{"formula": "hexagonal gallium nitride", "sg": "P6_3mc", "case": "H replacing N at an edge-type threading dislocation with an a-type Burgers vector, Burgers vector 1/3⟨11-20⟩, line along [0001], glide plane (1-100), core structure: 5/7 ring, one defect per 10.4 Å of line", "xc": "r2SCAN", "remark": "this method missed its lab check in Si", "binding energy to the dislocation (positive = attractive) at a Fermi level 1.14 eV above the VBM [eV]": 4.43, "binding energy to the dislocation (positive = attractive) at a Fermi level 1.99 eV above the VBM [eV]": 5.52}
{"formula": "cubic silicon", "sg": "Fd-3m", "case": "positive (interstitial-type) Frank partial with an B interstitial, Burgers vector 1/3⟨111⟩, line along ⟨110⟩, fault plane (111), core structure: 5/7 ring, with every atom fourfold, one defect per 15.4 Å of line", "xc": "HSE06 on r²SCAN geometries", "remark": "the same calculation in r2SCAN missed its lab check", "segregation energy from the bulk (charge state +1) to the dislocation core (charge state -1), Fermi level at mid-gap, sign chosen so that positive means attraction [eV]": 2.20, "segregation energy to the dislocation for charge state +1, sign chosen so that positive means attraction [eV]": 1.91, "segregation energy to the dislocation for charge state -1, sign chosen so that positive means attraction [eV]": 2.83}
{"formula": "hexagonal silicon carbide", "sg": "P6_3mc", "case": "Si-site Ni impurity at the basal 30° Shockley partial dislocation with C core, 4H polytype, Burgers vector 1/3⟨1-100⟩, line along ⟨11-20⟩, glide plane (0001), core structure: glide set, with its core atoms paired along the line, one defect per 12.3 Å of line", "xc": "r2SCAN", "remark": "this method missed its lab check in Si", "segregation energy to the dislocation for charge state -1, sign chosen so that positive means attraction [eV]": 1.27, "segregation energy to the dislocation for charge state 0, sign chosen so that positive means attraction [eV]": 1.55}
{"formula": "cubic gallium arsenide", "sg": "F-43m", "case": "missing gallium atom at the arsenic-terminated core of the 30° Shockley partial, Burgers vector 1/6⟨112⟩, line along ⟨110⟩, glide plane (111), core structure: glide set, with its core atoms paired along the line, one defect per 16.0 Å of line", "xc": "r2SCAN", "remark": "this method missed its lab check in Si", "segregation energy to the dislocation for charge state 0, sign chosen so that positive means attraction [eV]": 0.98}
{"formula": "cubic molybdenum", "sg": "Im-3m", "case": "Mn solute substituting for Mo at the 71° mixed dislocation with Burgers vector 1/2⟨111⟩, Burgers vector b = 1/2⟨111⟩, ξ = ⟨111⟩, glide on (110), linear defect density of 1 per 8.1 Å", "xc": "RPBE on PBEsol geometries", "remark": "the same calculation in r2SCAN missed its lab check in other metals", "Eb to the dislocation, positive if attractive [eV]": 0.78}
{"formula": "W", "sg": "Im-3m", "case": "Cu on W's site at the 1/2⟨111⟩ screw dislocation, Burgers vector 1/2⟨111⟩, line along ⟨111⟩, one defect per 8.2 Å of line", "xc": "PBEsol", "remark": "the same calculation in r2SCAN missed its lab check", "Eb to the dislocation, positive if attractive [eV]": 0.93}
{"formula": "hexagonal ruthenium", "sg": "P6_3/mmc", "case": "O in an interstitial site at an edge ⟨a⟩ dislocation on the prismatic plane, b = 1/3⟨11-20⟩, line direction [0001], slip plane (1-100), one defect per 8.5 Å of dislocation line", "xc": "PBEsol", "remark": "the same calculation in r2SCAN missed its lab check in other metals", "Eb to the dislocation, positive if attractive [eV]": 2.49}